[r2SCAN] CoTiO3 (R3c, No. 161): rigidity modulus = 67 GPa, Young's modulus = 181 GPa
[r2SCAN+U] AgMnPO4(011) slab (P-1, No. 2): anion-site hydrogen adsorption energy ΔE_ads = 0.70 eV
[r2SCAN] CaMgPd(112) slab (Pnma, No. 62): surface energy = 0.8 J m-2
[r2SCAN] Zn3Ga2Se6 (C2): formation enthalpy = -0.8 eV atom⁻¹
[r2SCAN] NiAs-type FeSb (P63/mmc): average volume per atom = 19 Å³ per atom
[r2SCAN] ZrVN (P4/nmm, No. 129), without spin polarization: ρ = 6.78 g/cm³, cohesive energy = 6.41 eV atom⁻¹, DOS at the Fermi level = 0.35 per eV per atom
[r2SCAN] Mg23Al30 (R-3): average volume per atom = 19 Å³ per atom
[r2SCAN] LaSnO (P4/nmm, No. 129): formation enthalpy = -2.3 eV atom⁻¹
[r2SCAN] GdCoSi (P4/nmm, No. 129): transport spin polarisation P_t (negative for minority spin) = 0.00 %, ħω_p (minimum over directions) = 1.92 eV, maximum plasma frequency over all directions = 3.21 eV, ρ × λ = 20.8 10⁻¹⁶ Ω m², best-axis ρλ product = 16.6 10⁻¹⁶ Ω m², worst-axis ρλ product = 42.3 10⁻¹⁶ Ω m²
[HSE06] Zr3AgN (Cmcm): calculated energy gap = 0.0 eV
[HSE06+D3] Cs3Ag2F6 (C2/c, No. 15) (remark: the magnetic order is undecided): largest atomic magnetic moment = 0.60 μ_B, magnetisation μ_0M = 0.05 T, energy change from FM to the most stable non-FM ordering = 0.0 meV per magnetic atom
[r2SCAN] Y2HfCu4Ge4 (Immm, No. 71): formation enthalpy = -0.6 eV atom⁻¹